First-principles data

According to r2SCAN+U, BaYCoMnO5 (P4mm, no. 99) has a density of states at the Fermi level of 0.11 per eV per atom. According to r2SCAN, MoRh2Ir (Amm2) has a mean atoms-in-molecules (AIM) charge on Mo of 1.10 e, a mean atoms-in-molecules (AIM) charge on Rh of -0.28 e and a mean atoms-in-molecules (AIM) charge on Ir of -0.54 e. At the r2SCAN+rVV10 level, RaSr2Sb2 (P-3m1) shows a mean atoms-in-molecules (AIM) charge on Ra of 1.36 e, a mean atoms-in-molecules (AIM) charge on Sr of 1.37 e and a mean atoms-in-molecules (AIM) charge on Sb of -2.05 e. According to HSE06, Na2Mn3O7 (P-1, no. 2) has a computed direct band gap of 3.46 eV. According to r2SCAN, Y2MnFeSi2 (P-4m2, no. 115) has a 11 component of the elastic stiffness tensor in Voigt notation of 147 GPa, a 12 component of the elastic stiffness tensor in Voigt notation of 52.0 GPa, a 13 component of the elastic stiffness tensor in Voigt notation of 62.6 GPa, a 33 component of the elastic stiffness tensor in Voigt notation of 135 GPa, a 44 component of the elastic stiffness tensor in Voigt notation of 66.4 GPa and a 66 component of the elastic stiffness tensor in Voigt notation of 87.8 GPa. According to r2SCAN, LaPt2CuAl (I-4m2) has a width of the hyperbolic region of 0.00 eV and a mean imaginary part of the interband dielectric function from 800 to 2500 nm of 42. At the r2SCAN level, Zr2Ti3Ge4 (P2_1/c, no. 14) shows an electric field gradient V_zz at Zr of 2.31 ×10²¹ V/m², a Zr quadrupolar asymmetry parameter η_Q of 0.55, an abs(C_Q) for Zr of 9.82 MHz and a highest-frequency Zr NQR line of 2.80 MHz. According to r2SCAN, CaMnGa3 (I-4m2, no. 119) has a resistivity–mean free path product along the worst axis of 110 ×10⁻¹⁶ Ω m². According to r2SCAN, Sr3Au2Al4 (C2/m, no. 12) has a CIELAB lightness L* of 79, a colour parameter a* of 1, a colour coordinate b* of 6 and a C*_ab of 6. At the r2SCAN+rVV10 level, Ba6AsP3 (R3) shows a band gap pressure coefficient of 81.3 meV/GPa, a computed ∂E_g/∂(ln V) of -2.32 eV, a computed hydrostatic deformation potential of the lowest direct gap (dE/d ln V) of -2.04 eV and a K of 28.6 GPa. According to r2SCAN+U shifted to the HSE06 gap, BaFeF5 (P2_1/c, no. 14) has a RI at 589 nm (along b) of 1.54, a refractive index at 589 nm nearly normal to the bc plane of 1.55 and a RI at 589 nm (9° from the c axis) of 1.57. At the r2SCAN level, NpIr2B2C (I4/mmm) shows a wavelength at the reflectance minimum of 530 nm and a reflectivity at the dip of 47 %. At the r2SCAN level, CrPdAl2 (P4/mmm, no. 123) shows an Im ε_inter at ħω = 3 eV of 15 and an Im ε_inter at ħω = 5 eV of 8.2. At the r2SCAN level, CaAu2Zn5 (Immm) shows a mean atoms-in-molecules (AIM) charge on Ca of 1.43 e, a mean atoms-in-molecules (AIM) charge on Au of -1.11 e and a mean atoms-in-molecules (AIM) charge on Zn of 0.16 e. At the r2SCAN+rVV10 level, BaIn2ZrCl8 (P2/m, no. 10) shows an electron effective mass m_e* along the b direction of 2.6 m0, an electron effective mass in a direction tilted 15 degrees from the c axis of 2.8 m0 and an effective mass of conduction electrons along a direction inclined 15° to the reciprocal lattice vector a* of 9.5 m0. According to r2SCAN+rVV10, BaAu2Bi2 (P4/nmm) has a ⟨V_Bader⟩(Ba) of 28.5 Å^3, a ⟨V_Bader⟩(Au) of 27.9 Å^3 and a ⟨V_Bader⟩(Bi) of 29.2 Å^3.